Calculated properties

hybrid DFT (HSE06) gives ordered Ba0.5Sr0.5AuAs0.75P0.25 (space group #5) a density of states within about 0.4 eV of the Fermi level of 0.120 states/eV per atom and an energy of mixing from BaSrAu2P2 and BaSrAu2As2 in the I-4m2 structure of 1.820 meV/atom.